Computed values

crystal, system, theory, remark, "through-thickness electric field in the film (positive along P, negative against it) [MV/cm]"
a shorted capacitor of polar (Pca21) Hf0.5Zr0.5O2 (001) between Mo(110) electrodes, "8 cation planes thick, ordered alloy, bcc Mo strained to fit the film, abrupt single-domain model, polarization counted from cubic fluorite, with Pt in place of the metal of the electrode's first plane at its top interface, polarized toward the top interface", TASK on r²SCAN+rVV10 geometries, not checked against measurements; an electrode reconstructed, 8.5